DFT results

Within rev-vdW-DF2, ZrPt<sub>2</sub>Se<sub>6</sub> [P-3m1, #164] (+2.4% biaxial strain in the (0001) plane) is found to have a strain normal to the (0001) plane of -2.527 %.
Cd<sub>4</sub>Zn<sub>2</sub>S<sub>3</sub>Se<sub>3</sub> [P3m1, #156] (-0.75% biaxial strain in the (0001) plane) was studied in DFT (PBE), where its strain normal to the (0001) plane equals 0.553 %.
Within rev-vdW-DF2, 1T-titanium diselenide (+1.6% biaxial strain in the (0001) plane) is found to have a strain normal to the (0001) plane of -0.875 %.
Within DFT (PBE), Fe<sub>3</sub>SnSi [R3m, #160] (-1% biaxial strain in the (0001) plane) is found to have a strain normal to the (0001) plane of 0.491 %.
Within DFT (PBE), CsBiF<sub>6</sub> (cesium hexafluorobismuthate) [R-3, #148] (+0.5% biaxial strain in the (0001) plane) is found to have a strain normal to the (0001) plane of -0.212 %.
Within DFT (PBE), Ti<sub>8</sub>C<sub>5</sub> [R-3m, #166] (-1.5% biaxial strain in the (0001) plane) is found to have a strain normal to the (0001) plane of 0.807 %.
Within PBE+D3(BJ), PtNiTe<sub>2</sub> [R3m, #160] (+1% biaxial strain in the (0001) plane) is found to have a strain normal to the (0001) plane of -1.299 %.
LaCo3B4O12 [R32] (+2% biaxial strain in the (0001) plane) was studied in DFT (PBEsol), where its strain normal to the (0001) plane equals -2.259 %.
Li<sub>2</sub>IrReO<sub>6</sub> [R3, #146] (+2% biaxial strain in the (0001) plane) was studied in DFT (PBEsol), where its strain normal to the (0001) plane equals -2.289 %.
Within PBE+D3(BJ), GeCrTe<sub>3</sub> [R-3, #148] (-1% biaxial strain in the (0001) plane) is found to have a strain normal to the (0001) plane of 1.078 %.
InAsO<sub>4</sub> (indium arsenate) [P3<sub>1</sub>21, #152] (+2.4% biaxial strain in the (0001) plane) was studied in DFT (PBEsol), where its strain normal to the (0001) plane equals -0.940 %.
Within PBE+D3(BJ), 1T-hafnium diselenide (+1.6% biaxial strain in the (0001) plane) is found to have a strain normal to the (0001) plane of -0.640 %.
ScRuGe [P-62m] (-2.4% biaxial strain in the (0001) plane) was studied in DFT (r2SCAN), where its strain normal to the (0001) plane equals 3.011 %.
Sc<sub>2</sub>In<sub>2</sub>Al<sub>3</sub>N<sub>7</sub> [R3m, #160] (+1.5% biaxial strain in the (0001) plane) was studied in DFT (PBEsol), where its strain normal to the (0001) plane equals -0.595 %.
RhPt [R-3m] (+1.6% biaxial strain in the (0001) plane) was studied in DFT (PBEsol), where its strain normal to the (0001) plane equals -1.253 %.
Within r²SCAN+rVV10, h-boron nitride (-0.5% biaxial strain in the (0001) plane) is found to have a strain normal to the (0001) plane of -0.108 %.
IrNi<sub>3</sub>Si<sub>8</sub> [R-3m, #166] (+2.4% biaxial strain in the (0001) plane) was studied in DFT (PBE), where its strain normal to the (0001) plane equals -1.493 %.
MnGeN<sub>2</sub> (manganese germanium nitride) [P3m1, #156] (+1% biaxial strain in the (0001) plane) was studied in DFT (PBE) (remark: not the ground state), where its strain normal to the (0001) plane equals -0.364 %.
Within DFT (PBEsol), hexagonal nickel selenide [P6<sub>3</sub>/mmc, #194] (+1% biaxial strain in the (0001) plane) is found to have a strain normal to the (0001) plane of -0.977 %.
Within DFT (PBEsol), PdRuSi [P-62m] (+1% biaxial strain in the (0001) plane) is found to have a strain normal to the (0001) plane of -1.455 %.
Within rev-vdW-DF2, W<sub>3</sub>MoS<sub>4</sub>Te<sub>4</sub> [P3m1, #156] (-1% biaxial strain in the (0001) plane) is found to have a strain normal to the (0001) plane of 0.456 %.
Zn<sub>4</sub>InGaO<sub>7</sub> [P6<sub>3</sub>/mmc, #194] (-1.2% biaxial strain in the (0001) plane) was studied in DFT (PBE), where its strain normal to the (0001) plane equals 1.012 %.
LaYAl<sub>2</sub>O<sub>6</sub> [R32, #155] (+0.5% biaxial strain in the (0001) plane) was studied in DFT (PBE), where its strain normal to the (0001) plane equals -0.234 %.
PdAu [R-3m, #166] (+1.5% biaxial strain in the (0001) plane) was studied in DFT (PBEsol), where its strain normal to the (0001) plane equals -1.474 %.
Within PBE+D3(BJ), VNb<sub>3</sub>S<sub>4</sub>Se<sub>4</sub> [P-3m1, #164] (+2% biaxial strain in the (0001) plane) is found to have a strain normal to the (0001) plane of -1.160 %.
Within PBE+D3(BJ), ZrS<sub>2</sub> (zirconium disulfide) [P-3m1, #164] (-0.75% biaxial strain in the (0001) plane) is found to have a strain normal to the (0001) plane of 0.290 %.
NbWSSe<sub>3</sub> [P3m1, #156] (-1% biaxial strain in the (0001) plane) was studied in r²SCAN+D3(BJ), where its strain normal to the (0001) plane equals 0.333 %.
TaWSe<sub>2</sub>Te<sub>2</sub> [P3m1, #156] (+3% biaxial strain in the (0001) plane) was studied in rev-vdW-DF2, where its strain normal to the (0001) plane equals -1.268 %.
Within PBE+D3(BJ), 1T-hafnium disulfide (-1.2% biaxial strain in the (0001) plane) is found to have a strain normal to the (0001) plane of 0.429 %.
wurtzite AlP [P63mc] (+2% biaxial strain in the (0001) plane) was studied in DFT (PBEsol), where its strain normal to the (0001) plane equals -1.020 %.
InScNP [P3m1, #156] (+2.25% biaxial strain in the (0001) plane) was studied in DFT (PBE), where its strain normal to the (0001) plane equals -1.873 %.
CdZn<sub>4</sub>S<sub>4</sub>Se [R3m, #160] (+0.75% biaxial strain in the (0001) plane) was studied in DFT (PBEsol), where its strain normal to the (0001) plane equals -0.505 %.